formula; space group; system; method; remark; result
HfSi2O6; #15; holes; r²SCAN + SOC; -; "max. power factor/τ (T = 300 K) 12 ×10¹⁰ W/(m K² s); max. power factor/τ (T = 600 K) 21 ×10¹⁰ W/(m K² s); max. power factor/τ (T = 900 K) 24 ×10¹⁰ W/(m K² s)"
YbMgNiH4; P213; electrons; HSE06 + SOC; -; "max. power factor/τ (T = 300 K) 32 ×10¹⁰ W/(m K² s); max. power factor/τ (T = 600 K) 55 ×10¹⁰ W/(m K² s); max. power factor/τ (T = 900 K) 64 ×10¹⁰ W/(m K² s)"
TiGeTe4; #36; electrons; r²SCAN + SOC; The undoped crystal's own electrons and holes change the coefficient by 10 μV/K or more up to 10¹⁸ per cm³ at 300 K, up to 10¹⁹ at 600 K and up to 10²⁰ at 900 K, and the second set's often at heavier doping and lower temperature too. Those values, of which some even have their sign reversed, hang on the gap, and on giving electrons and holes the same relaxation time. r2SCAN usually makes a gap too narrow. HSE06 gives these bands a gap of 0.61 eV; "max. power factor/τ (T = 300 K) 8.1 ×10¹⁰ W/(m K² s); max. power factor/τ (T = 600 K) 15 ×10¹⁰ W/(m K² s); max. power factor/τ (T = 900 K) 18 ×10¹⁰ W/(m K² s)"
AgTlS; #62; holes; HSE06 + SOC; -; "highest power factor normalised by the relaxation time at 300 K with a Seebeck coefficient of magnitude no less than 100 microvolts per K 6.2 ×10¹⁰ W/(m K² s); highest power factor normalised by the relaxation time at 600 K with a Seebeck coefficient of magnitude no less than 100 microvolts per K 24 ×10¹⁰ W/(m K² s)"
Ba2SrWO6; C2/m; electrons; r²SCAN + SOC; -; "max. power factor/τ (T = 300 K) 12 ×10¹⁰ W/(m K² s); max. power factor/τ (T = 600 K) 33 ×10¹⁰ W/(m K² s); max. power factor/τ (T = 900 K) 45 ×10¹⁰ W/(m K² s)"
Ba2BiSbO6; R-3; electrons; r²SCAN + SOC; -; highest power factor normalised by the relaxation time at 300 K with a Seebeck coefficient of magnitude no less than 100 microvolts per K 9.1 ×10¹⁰ W/(m K² s)
YO(OH); P21/m; holes; r²SCAN + SOC; -; "max. power factor/τ (T = 300 K) 8.8 ×10¹⁰ W/(m K² s); max. power factor/τ (T = 600 K) 20 ×10¹⁰ W/(m K² s); max. power factor/τ (T = 900 K) 37 ×10¹⁰ W/(m K² s)"
In2BaAs2; #10; electrons; r²SCAN + SOC; The undoped crystal's own electrons and holes change the coefficient by 10 μV/K or more up to 10¹⁸ per cm³ at 900 K, and the second set's often at heavier doping and lower temperature too. Those values hang on the gap, and on giving electrons and holes the same relaxation time. r2SCAN usually makes a gap too narrow. HSE06 gives these bands a gap of 0.67 eV; "highest power factor normalised by the relaxation time at 300 K with a Seebeck coefficient of magnitude no less than 100 microvolts per K 1.6 ×10¹⁰ W/(m K² s); highest power factor normalised by the relaxation time at 600 K with a Seebeck coefficient of magnitude no less than 100 microvolts per K 5.6 ×10¹⁰ W/(m K² s)"